First-principles data

formula  symmetry  functional  result
TiCuSi  Pnma  r2SCAN meta-GGA  percent a-axis strain at 1% volumetric strain 0.37; per cent change in b-axis length for a unit-cell volume change of 1 per cent 0.30; percentage change in lattice constant c for a volume change of 1% 0.33
Ca₄GeN₄  P2₁/c, monoclinic  r2SCAN meta-GGA  percent a-axis strain at 1% volumetric strain 0.28; per cent change in b-axis length for a unit-cell volume change of 1 per cent 0.33; percentage change in lattice constant c for a volume change of 1% 0.41
trilithium arsenide (Li₃As)  P6₃/mmc, hexagonal  r2SCAN meta-GGA  percent a-axis strain at 1% volumetric strain 0.32; percentage change in lattice constant c for a volume change of 1% 0.36
intermetallic LaCu  Pnma, orthorhombic  r2SCAN meta-GGA  percent a-axis strain at 1% volumetric strain 0.32; per cent change in b-axis length for a unit-cell volume change of 1 per cent 0.38; percentage change in lattice constant c for a volume change of 1% 0.31